Co1 La2 Sb4 (P-4m2, #115)
functional: DFT (r2SCAN)
formation energy: -0.85 eV/atom

Al1 C2 Nb3 (P6<sub>3</sub>/mmc, #194)
functional: DFT (PBEsol)
bulk modulus: 215 GPa

CuZn4Sn3P16O48 (P1)
functional: DFT (r2SCAN)
density: 3.44 g/cm³
energy above competing phases: 71 meV/atom
cohesive energy: 5.02 eV/atom

In3 O2 Sr9 (P-3m1, #164)
functional: DFT (r2SCAN)
net magnetic moment: 0.00 μB/atom

Al1 Cu1 Pu1 (Imma, #74)
functional: DFT (r2SCAN)
density: 10.25 g/cm³
energy above competing phases: 29 meV/atom
cohesive energy: 3.89 eV/atom
states at Fermi level: 0.76 per eV per atom

Cr1 Li3 Ni4 O8 (C2/m, #12), (1 1 -1) slab
functional: DFT (r2SCAN)
surface energy: 0.97 J/m2

As1 Mg2 P3 Sn2 (C2, #5), (1 1 -1) slab
functional: r²SCAN+rVV10
surface energy: 0.87 J/m2

C2 Nb1 V3 (Imma, #74)
functional: DFT (r2SCAN)
elongation of the equilibrium shape: 1.06
flatness of the equilibrium shape: 1.07
share of the equilibrium shape on its main form of face: 27 %
mean surface energy of the equilibrium shape: 2.81 J/m²
formation energy of a 5 nm particle: -0.216 eV per atom
sphericity of the equilibrium shape: 0.96

Pd4AlSb (Pnma), (100) surface
functional: DFT (r2SCAN)
work function: 4.39 eV

Bi23 Se24 Te24 W1 (P1, #1), (0 0 1) slab
functional: r²SCAN+rVV10
surface energy: 0.36 J/m2

Mn1 Ta2 V3 (R-3m, #166), (20-25) slab, non-spin-polarized
functional: DFT (r2SCAN)
work function: 3.88 eV

Ce1 Mn1 Na2 O4 (I-4m2, #119)
functional: r²SCAN+U
density: 4.95 g/cm³
energy above competing phases: 17 meV/atom

CaFe2O4-type BaLa<sub>2</sub>O<sub>4</sub>, (0 0 1) slab
functional: r²SCAN+rVV10
ionization energy: 4.62 eV

Cu7Si2 (P-3m1), (10-10) surface
functional: DFT (r2SCAN)
adsorption energy of whole H2O in r2SCAN: -0.37 eV

Hg1 Mg1 Te2 (I-42d, #122)
functional: hybrid DFT (HSE06)
calculated band gap: 1.57 eV

G-phase Ti<sub>6</sub>Ni<sub>16</sub>Ge<sub>7</sub>
functional: DFT (r2SCAN)
shear modulus: 92 GPa
Young's modulus: 238 GPa

In3 La2 Sn3 (P4mm, #99), (1 1 1) slab
functional: DFT (r2SCAN)
surface energy: 0.72 J/m2

Al2 C1 Nb4 (Fd-3m, #227)
functional: DFT (r2SCAN)
shear modulus: 102 GPa
Young's modulus: 260 GPa

CaMg2N2 (P-3m1)
functional: hybrid DFT (HSE06)
volume: 13.0 Å³/atom

La4Mg3In (R-3m)
functional: DFT (r2SCAN)
density: 4.94 g/cm³
energy above competing phases: 12 meV/atom
cohesive energy: 3.17 eV/atom
states at Fermi level: 1.14 per eV per atom

Bi25GaO39 (P1)
functional: DFT (r2SCAN)
volume: 16.5 Å³/atom

Sr1 Te2 (I4/mcm, #140)
functional: r²SCAN+rVV10
density: 5.51 g/cm³
energy above competing phases: 13 meV/atom
cohesive energy: 3.66 eV/atom

M'-TmTaO<sub>4</sub>, (0 1 0) slab
functional: r²SCAN+rVV10
remark: 4f levels left out
semilocal electron affinity: 3.50 eV
semilocal ionisation energy: 8.08 eV

B4 Hf1 Ta1 (P6/mmm, #191), (0001) slab, slab: large
functional: BEEF-vdW, on RPBE's structures
adsorption energy of H by BEEF-vdW: -1.01 eV